clean (-111) face of HfO₂ in the monoclinic phase, Cl atom (bonded to Hf of the surface) of the adsorbed product of the step SiMe3Cl → SiMe3* + Cl*, at a coverage of 0.76/nm² by r2SCAN ΔSCF on r2SCAN+rVV10 geometries (remark: its lab check passed, but had no case like this; the product may have lower forms) → Cl 2p3/2 BE (vs. E_vac of the adsorbate-free surface, one-point calibration to experiment) 202.73 eV
amorphous SiO₂ with 4.1 OH groups/nm², Cl atom (in ClH2OSi; bonded to Si; accepting an H bond from O) of the adsorbed product of the step O-SiHCl2* + H2O → O-SiHCl(OH)* + HCl (earlier: SiHCl3 binds at O-H and loses Cl as HCl), at a coverage of 0.69/nm² by r2SCAN ΔSCF on r2SCAN+rVV10 geometries (remark: its lab check passed, but had no case like this; one small patch, and a learned potential made the glass; the surface is metastable, as it has a lower form; the product may have lower forms) → Cl 2p3/2 BE (vs. E_vac of the adsorbate-free surface, one-point calibration to experiment) 205.97 eV
pristine ruthenium (0001) substrate, Cl atom (bonded to 3 Ru of the surface) of reacted WOCl4 (split into Cl3OW (on Ru) and Cl (on Ru)), at a coverage of 0.99/nm² by RPBE ΔSCF on r2SCAN+rVV10 geometries (remark: its lab check passed, but had no case like this; other products may be lower) → Cl 2p3/2 core-electron binding energy (CEBE) from E_F on a scale anchored to one measured line 198.93 eV
Ir(111), with a quarter layer of O in fcc hollows (2×2), Cl atom (bonded to Ir of the surface; accepting an H bond from O) of reacted SiHCl3 (split into Cl2Si (on Ir and O), H (on O) and Cl (on Ir)), coverage 0.98 per nm² by RPBE ΔSCF on r2SCAN+rVV10 geometries (remark: its lab check passed, but had no case like this; other products may be lower) → Cl 2p3/2 core-electron binding energy (CEBE) from E_F on a scale anchored to one measured line 197.42 eV
OH-terminated α-Al₂O₃(1-102) with terminal and bridging OH densities of 4.1 and 4.1 nm⁻², respectively, Cl atom (in Cl3Hf; bonded to Hf, and to Al of the surface; accepting an H bond from O; one of 2 alike) of the adsorbed product of the step O-H* + HfCl4 → O-HfCl3* + HCl, at a coverage of 0.82/nm² by PBEsol ΔSCF on r2SCAN+rVV10 geometries (remark: its lab check passed, but had no case like this; the product may have lower forms) → Cl 2p3/2 BE (vs. E_vac of the adsorbate-free surface, one-point calibration to experiment) 204.13 eV
clean hexagonal La₂O₃(0001), Cl atom (in Cl3Hf; bonded to Hf, and to 2 La of the surface) of the adsorbed product of the step HfCl4 → HfCl3* + Cl*, at a coverage of 0.83/nm² by HSE06 ΔSCF on r2SCAN+rVV10 geometries (remark: its lab check passed, but had no case like this; the product may have lower forms; a little less sure, as it converged slowly) → Cl 2p3/2 BE (vs. E_vac of the adsorbate-free surface, one-point calibration to experiment) 203.29 eV
bare Cu(111), Cl atom (bonded to 3 Cu of the surface; one of 3 alike) of the adsorbed product of the step MoCl3* → MoCl2* + Cl* (earlier: MoCl5 dissociates at its bond to Cl, then the fragment gives Cl to the face), coverage 1.14 per nm² by PBEsol ΔSCF on r2SCAN+rVV10 geometries (remark: its lab check passed, but had no case like this; the product may have lower forms) → Cl 2p3/2 core-electron binding energy (CEBE) from E_F on a scale anchored to one measured line 198.39 eV
H–Si(100)(2×1) with one Si–H bond per dimer atom, Cl atom (bonded to Nb; Cl-Nb 2.33 Å; one of 4 alike) of intact adsorbed NbCl5, at a coverage of 0.85/nm² by r2SCAN ΔSCF on r2SCAN+rVV10 geometries (remark: its lab check passed, but had no case like this; less sure, as electrons probably drifted into a level that the hole pulls down) → Cl 2p3/2 BE (vs. E_vac of the adsorbate-free surface, one-point calibration to experiment) 203.69 eV
clean C54-TiSi₂(001), Cl atom (bonded to Si) of intact adsorbed SiHCl3, at a coverage of 0.64/nm² by r2SCAN ΔSCF on r2SCAN+rVV10 geometries (remark: its lab check passed, but had no case like this; the thin slab distorts; the surface is metastable, as it has a lower form; at best metastable, as a reacted form is lower; a charge-transfer final state, so the main line may lie higher) → Cl 2p3/2 core-electron binding energy (CEBE) from E_F on a scale anchored to one measured line 201.21 eV
pristine RuAl(110), Cl atom (in Cl3Hf; bonded to Hf; Cl-Hf 2.33 Å) of reacted HfCl4 (split into Cl3Hf (on Al and Ru) and Cl (on Al and Ru)), at a coverage of 1.00/nm² by r2SCAN ΔSCF on r2SCAN+rVV10 geometries (remark: its lab check passed, but had no case like this; other products may be lower) → Cl 2p3/2 core-electron binding energy (CEBE) from E_F on a scale anchored to one measured line 198.50 eV
pristine rhodium (111) substrate, Cl atom (bonded to 3 Rh of the surface; one of 2 alike) of reacted Cl2 (split into 2 × Cl (on Rh)), at a coverage of 1.01/nm² by RPBE ΔSCF on r2SCAN+rVV10 geometries (remark: other products may be lower) → Cl 2p3/2 core-electron binding energy (CEBE) from E_F on a scale anchored to one measured line 198.64 eV
bare Ge(100) in the p(2×2) buckled-dimer reconstruction, Cl atom (bonded to Ge of the surface; one of 2 alike) of reacted Cl2 (split into 2 × Cl (on Ge)), at a coverage of 0.78/nm² by HSE06 ΔSCF on r2SCAN+rVV10 geometries (remark: other products may be lower) → Cl 2p3/2 BE (vs. E_vac of the adsorbate-free surface, one-point calibration to experiment) 203.03 eV
clean NiSi(010) (Pnma setting, b the shortest axis), Cl atom (bonded to Si of the surface) of reacted GaCl3 (split into Cl2Ga (on Ni and Si) and Cl (on Si)), at a coverage of 0.89/nm² by PBEsol ΔSCF on r2SCAN+rVV10 geometries (remark: its lab check passed, but had no case like this; the thin slab distorts; the surface is metastable, as it has a lower form; other products may be lower) → Cl 2p3/2 core-electron binding energy (CEBE) from E_F on a scale anchored to one measured line 198.49 eV
fluorinated wurtzite ZnO(10-10), with 11.9 F per nm², Cl atom (in Cl3Hf; bonded to Hf) of reacted HfCl4 (split into Cl3Hf (on F, O and Zn) and Cl (on Zn)), coverage 0.75 per nm² by r2SCAN ΔSCF on r2SCAN+rVV10 geometries (remark: its lab check passed, but had no case like this; the surface is metastable, as it has a lower form; other products may be lower) → Cl 2p3/2 BE (vs. E_vac of the adsorbate-free surface, one-point calibration to experiment) 205.11 eV
pristine AlN(10-10), Cl atom (bonded to 2 Al of the surface) of reacted AlCl3 (split into AlCl2 (on Al and N) and Cl (on Al)), at a coverage of 1.08/nm² by PBEsol ΔSCF on r2SCAN+rVV10 geometries (remark: its lab check passed, but had no case like this; other products may be lower) → Cl 2p3/2 BE (vs. E_vac of the adsorbate-free surface, one-point calibration to experiment) 203.76 eV
bare NiAl(110), Cl atom (bonded to P; one of 3 alike) of intact adsorbed PCl3, coverage 1.08 per nm² by r2SCAN ΔSCF on r2SCAN+rVV10 geometries (remark: its lab check passed, but had no case like this; at best metastable, as a reacted form is lower) → Cl 2p3/2 core-electron binding energy (CEBE) from E_F on a scale anchored to one measured line 199.11 eV